First-principles data

| Formula | System | Method | Remark | Result |
|---|---|---|---|---|
| intermediate in the aqueous cleavage of the Si-C bond of SiF3-CH3 (a cluster model of a low-k organosilicate) by OH⁻ with N(CH3)4⁺ | 3 further explicit waters, etchant at 1 mol/L, its parts already together, associative path; at this point: adduct | ωB97M-V/SMD//B3LYP-D4 | - | Si-C Wiberg bond order (bond to the leaving group) 0.77; intrinsic atomic orbital charge on the central Si 1.91 e; intrinsic atomic orbital charge on the leaving C -0.94 e; Si-O Wiberg bond order (new bond) 0.68 |
| SiF3(OH)2⁻ (aq) | singlet, trigonal-bipyramidal structure | B3LYP-D4/C-PCM with no outer waters | - | shortest bond length from Si to F 1.648 Å; longest bond length from Si to F 1.728 Å; bond length from Si to hydroxide 1.672 Å |
| pristine tungsten (100) surface | one impact of a neutral 15 eV He atom, 0° off-normal, 0 K slab, initial line of flight 1.87 Å from W in the top layer and 0.60 Å from W at z = 1.5 Å, depth z positive into the slab from the outermost host atom | r2SCAN molecular dynamics | one trajectory, not a mean | kinetic energy of the projectile (at 15.4 fs) 3.47 eV; kinetic energy of the projectile (at 18 fs) 7.81 eV; kinetic energy of the projectile (at 24.5 fs) 7.61 eV; kinetic energy of the projectile (at 30.6 fs) 11.26 eV; kinetic energy of the projectile (at 38.5 fs) 13.63 eV; kinetic energy of the projectile (at 43.5 fs) 13.85 eV |
| Pca21-phase HfO2 doped with 3.12% Y and 3.12% Sc (cation-site basis) and containing 1.56% compensating O vacancies (O-site basis) | no applied stress, one SQS realization with cell contents Hf30YScO63 | r2SCAN+rVV10 | - | density 10.113 g/cm³; effective polar phonon frequency 309 cm-1 |
| iron-doped tetragonal Hf0.5Zr0.5O2 (space group P42/nmc) with Fe on 18.8% of its cation sites and compensating vacancies on 4.69% of its O sites | no applied stress, one SQS realization with cell contents Hf13Zr13Fe6O61 | r2SCAN+rVV10 | the tetragonal cell is distorted, and is tetragonal only on average | volume per cation site 32.93 Å³; net spin moment of the cell (from a start with parallel spins) 30 μB |
| subsurface S_i in Rh(111) | S in its lowest-energy position at 2.15–4.3 Å depth, 1.8 atoms nm⁻² | rev-vdW-DF2 | - | vibrational frequency of S in the fixed host (lowest of three modes) 440 cm⁻¹; vibrational frequency of S in the fixed host (middle of three modes) 440 cm⁻¹; vibrational frequency of S in the fixed host (highest of three modes) 484 cm⁻¹ |
| a-In–Ga–Zn–O with cation ratio In:Ga:Zn = 4:2:3 | Ga atom (neighbours O at 1.81, 1.82, 1.85 and 1.89 Å; nearest metal Ga at 2.99 Å; 2.25 Å from the defect) at interstitial H (charge 0; as H on metal; nearest metals In at 2.0 Å, In at 2.2 Å, Ga at 2.3 Å, In at 2.5 Å and In at 3.3 Å) | HSE06 on r2SCAN geometries | a learned potential made the glass; this method's Ga and In couplings were 30 to 70% too small in two measured radicals; the isotropic part lacks core polarization; this form is never the stable one in HSE06 | isotropic ⁶⁹Ga hyperfine coupling -40.8 MHz; principal ⁶⁹Ga hyperfine value (smallest in size) -39.1 MHz; principal ⁶⁹Ga hyperfine value (middle in size) -40.9 MHz; principal ⁶⁹Ga hyperfine value (largest in size) -42.6 MHz |
| amorphous In-Ga-Zn oxide (In:Ga:Zn = 4:1:1) | In atom (bonded to 5 O; 3.98 Å from the defect) (the lower in coupling of 2 such) at an O vacancy (charge 0; the missing O was bonded to 2 In and 1 Ga; nearest metals In at 1.6 Å, In at 1.8 Å, Ga at 2.8 Å, In at 3.2 Å and In at 3.9 Å) | LAK on r2SCAN geometries | such values missed their lab check, which had only other elements; a learned potential made the glass; includes a lasting rearrangement of the glass; the sign means little, as η is near 1 | quadrupole coupling C_Q of ¹¹⁵In -308 MHz |
| isolated neutral Zr–Tc atom pair | zero of energy at infinitely separated atoms, lowest electronic state obtained | scalar-relativistic r2SCAN | not checked against measurements; r2SCAN's free Zr atom has a configuration that isn't the lowest in CCSD(T); r2SCAN's free Tc atom has a configuration that isn't the lowest in CCSD(T) | interaction energy (1 Å apart) 179.3 eV; interaction energy (1.1 Å apart) 105.8 eV; interaction energy (1.2 Å apart) 61.52 eV; interaction energy (1.3 Å apart) 34.39 eV; interaction energy (1.4 Å apart) 17.68 eV; interaction energy (1.5 Å apart) 7.502 eV |
| pristine (111) facet of Cu | ordered monolayer of the phosphonic acid C11H23O3P (R-PO(OH)2 → RPO3H* + ½ H2, R = undec-10-enyl) | r2SCAN+rVV10 on rev-vdW-DF2 geometries | this kind of calculation missed its lab check | packing density with the lowest energy per molecule (out of 3.64, 4.55 and 5.21) 3.64 molecules/nm² |
| gas-phase dissociation TiCl(OMe)2⁺ → TiCl(OMe)⁺ + OCH3 | - | ωB97M-V//ωB97X-D3(BJ) | not checked against measurements; unsure, as CCSD(T) disagrees | dissociation energy at 0 K 4.13 eV |
| reaction TaI5* + AlH3* → AlH3I* + TaI4* on the Al-terminated Al3Ta(110) surface | - | optB88-vdW//rev-vdW-DF2 | the same calculation in rev-vdW-DF2 missed its lab check; further bonds break past the saddle | activation barrier from the separately adsorbed reactants 0.51 eV |